DFT results

[DFT (r2SCAN)] Al5Zn3Ca2 [P-4m2]: wavelength (dip in reflectance) = 520 nm, reflectance (dip in reflectance) = 59 %
[DFT (r2SCAN)] InAgScY [F-43m]: electrons per atom (filled shells, In 5s) = 1.2, band centre from the Fermi level (filled shells, In 5s) = -5.95 eV, electrons per atom (filled shells, In 5p) = 2.9, band centre from the Fermi level (filled shells, In 5p) = -1.98 eV